First-principles data

With r2SCAN, we obtain for a (0 0 1)-oriented scheelite-type calcium molybdate surface [I4_1/a] an ionisation energy of 7.73 eV.
With r2SCAN, we obtain for a (1 1 0)-oriented ordered inverse spinel magnesium orthostannate surface [P4_122] an ionisation energy of 6.03 eV.
With r²SCAN+rVV10, we obtain for a (1 1 0)-oriented AlCdAgTe3 surface [I-42d] an ionisation energy of 5.60 eV.
Calculations on a (-2 1 1)-oriented Ag8HoLa7O16 surface [P-1] with r2SCAN (remark: 4f levels left out) yield an ionisation energy of 4.87 eV.
With r2SCAN, we obtain for a (1 0 1)-oriented AlCd2AgSe4 surface [I-42m] an ionisation energy of 5.78 eV.
With r2SCAN, we obtain for the (10-14) surface of SrPbS2 [R-3m] an ionisation energy of 4.51 eV.
With r²SCAN+rVV10, we obtain for the (011) surface of Zn3(AsO4)2 [P21/c] an ionisation energy of 8.03 eV.
Calculations on a (0001)-oriented T2-Al2MgC2 surface with r²SCAN+rVV10 yield an ionisation energy of 4.05 eV.
Calculations on a (0 0 1)-oriented calcium indium sulfide surface [Imma] with r2SCAN yield an ionisation energy of 6.65 eV.
Calculations on a (1 3 0)-oriented ZnCa4O5 surface [I4] with r²SCAN+rVV10 yield an ionisation energy of 4.21 eV.
Calculations on a (0 1 0)-oriented double perovskite lanthanum magnesium titanate surface with r2SCAN yield an ionisation energy of 5.97 eV.
With r²SCAN+rVV10, we obtain for a (3 0 -1)-oriented Sc3YO6 surface [P2_1/m] an ionisation energy of 6.23 eV.
Calculations on a (0 0 1)-oriented V3BaO8 surface [P2_1/m] with r²SCAN+U+rVV10 yield an ionisation energy of 4.54 eV.
Calculations on the (011) surface of BeGeN2 [C222] with r2SCAN yield an ionisation energy of 6.12 eV.
With r²SCAN+rVV10, we obtain for a (1 1 0)-oriented copper(II) gallate surface [I4_1/amd] an ionisation energy of 5.92 eV.
With r²SCAN+rVV10, we obtain for a (2-1-14)-oriented Mo3CsCl7 surface [P-31c] an ionisation energy of 6.43 eV.